Ca4Ta2O9 in #14, point defect Tm(Ca), site 2d at 0.5 0 0.5 / r2SCAN with HSE06 band edges (remark: further charges may be stable) / number of unpaired non-4f electrons (q = +1) 0.00 / number of unpaired non-4f electrons (q = 0) 1
AgCuS in Pnma, Sm atom occupying an Ag lattice site / r2SCAN with HSE06 band edges (remark: further charges may be stable) / number of unpaired non-4f electrons (q = +2) 0.00 / number of unpaired non-4f electrons (q = +1) 1 / number of unpaired non-4f electrons (q = 0) 0.00
KNa2BO3 in #59, point defect Pm(Na) / r2SCAN with HSE06 band edges (remark: further charges may be stable) / number of unpaired non-4f electrons (q = +2) 0.00 / number of unpaired non-4f electrons (q = +1) 1 / number of unpaired non-4f electrons (q = 0) 0.00
Nd(SO4)(OH) in P21/c, Zr on Nd's site / r2SCAN with HSE06 band edges / number of unpaired non-4f electrons (q = +1) 0.00 / number of unpaired non-4f electrons (q = 0) 1 / number of unpaired non-4f electrons (q = -1) 0.00
Ag2W2O7 in P-1, Tb on Ag's site, site 2i at 0.22 0.83 0.54 / r2SCAN with HSE06 band edges / number of unpaired non-4f electrons (q = +2) 0.00 / number of unpaired non-4f electrons (q = +1) 1 / number of unpaired non-4f electrons (q = 0) 0.00
geikielite (MgTiO3) in R-3, Pm on Mg's site / r2SCAN with HSE06 band edges (remark: further charges may be stable) / number of unpaired non-4f electrons (q = +1) 0.00 / number of unpaired non-4f electrons (q = 0) 1
GeSSe in #14, Dy atom occupying a Ge lattice site / r2SCAN+rVV10 with HSE06 band edges / number of unpaired non-4f electrons (q = +3) 0.00 / number of unpaired non-4f electrons (q = +1) 0.00 / number of unpaired non-4f electrons (q = 0) 1 / number of unpaired non-4f electrons (q = -1) 0.00
ordered Sn0.75Ge0.25O2 in Immm, Dy atom occupying a Sn lattice site, Wyck. 2a, frac. coords. 0 0 0 / r2SCAN with HSE06 band edges (remark: further charges may be stable) / number of unpaired non-4f electrons (q = 0) 1 / number of unpaired non-4f electrons (q = -1) 0.00
LiTlNd2Mo4O16 in #15, point defect V(Nd) / r2SCAN with HSE06 band edges (remark: further charges may be stable) / number of unpaired non-4f electrons (q = -2) 1 / number of unpaired non-4f electrons (q = -3) 0.00
Ca4Si2O7F2 in P21/c, Dy on Ca's site, site 4e at 0.03 0.08 0.32 / r2SCAN with HSE06 band edges / number of unpaired non-4f electrons (q = +1) 0.00 / number of unpaired non-4f electrons (q = 0) 1 / number of unpaired non-4f electrons (q = -1) 0.00
Hf7ZrO16 in P1, Er on Zr's site / r2SCAN with HSE06 band edges / number of unpaired non-4f electrons (q = +1) 0.00 / number of unpaired non-4f electrons (q = 0) 1 / number of unpaired non-4f electrons (q = -1) 0.00
cubic CsK2Sb, point defect Sm(K) / r2SCAN+rVV10 with HSE06 band edges (remark: further charges may be stable) / number of unpaired non-4f electrons (q = +2) 0.00 / number of unpaired non-4f electrons (q = +1) 1
RbDyS2 in #166, point defect Mg(Dy) / r2SCAN+rVV10 with HSE06 band edges / number of unpaired non-4f electrons (q = +1) 0.00 / number of unpaired non-4f electrons (q = 0) 1 / number of unpaired non-4f electrons (q = -1) 0.00
α-Zn2V2O7, point defect Pm(Zn) / r2SCAN with HSE06 band edges (remark: further charges may be stable) / number of unpaired non-4f electrons (q = +1) 0.00 / number of unpaired non-4f electrons (q = 0) 1
DyAl3Cl12 in #151, point defect Mg(Dy) / r2SCAN+rVV10 with HSE06 band edges / number of unpaired non-4f electrons (q = +1) 0.00 / number of unpaired non-4f electrons (q = 0) 1 / number of unpaired non-4f electrons (q = -1) 0.00
Sr2DyNbO6 in P21/c, Dy on Sr's site / r2SCAN with HSE06 band edges (remark: further charges may be stable) / number of unpaired non-4f electrons (q = +1) 0.00 / number of unpaired non-4f electrons (q = 0) 1
SrAl2Se4 in Cccm, Tb on Sr's site / r2SCAN+rVV10 with HSE06 band edges / number of unpaired non-4f electrons (q = +1) 0.00 / number of unpaired non-4f electrons (q = 0) 1 / number of unpaired non-4f electrons (q = -1) 0.00 / number of unpaired non-4f electrons (q = -2) 1
NaDySe2 in #166, point defect Mg(Dy) / r2SCAN+rVV10 with HSE06 band edges (remark: further charges may be stable) / number of unpaired non-4f electrons (q = 0) 1 / number of unpaired non-4f electrons (q = -1) 0.00
Dy2ZnS4 in #62, point defect V(Dy), site 4c at 0.23 0.25 0.49 / r2SCAN with HSE06 band edges / number of unpaired non-4f electrons (q = +3) 0.00 / number of unpaired non-4f electrons (q = +1) 0.00 / number of unpaired non-4f electrons (q = -2) 1 / number of unpaired non-4f electrons (q = -3) 0.00
Cs3Pr2PmS6 in #12, point defect Zr(Pm) / r2SCAN+rVV10 with HSE06 band edges (remark: further charges may be stable) / number of unpaired non-4f electrons (q = +1) 0.00 / number of unpaired non-4f electrons (q = 0) 1
Y2S3 in #62, point defect Tm(Y), site 4c at 0.01 0.25 0.19 / r2SCAN with HSE06 band edges / number of unpaired non-4f electrons (q = +1) 1 / number of unpaired non-4f electrons (q = 0) 0.00
Rb2SrThS4 in #10, point defect Ho(Th) / r2SCAN+rVV10 with HSE06 band edges / number of unpaired non-4f electrons (q = +1) 0.00 / number of unpaired non-4f electrons (q = 0) 1 / number of unpaired non-4f electrons (q = -1) 0.00
AgCsHfTe3 in #11, Tb atom occupying an Ag lattice site / r2SCAN+rVV10 with HSE06 band edges (remark: further charges may be stable) / number of unpaired non-4f electrons (q = +2) 0.00 / number of unpaired non-4f electrons (q = +1) 1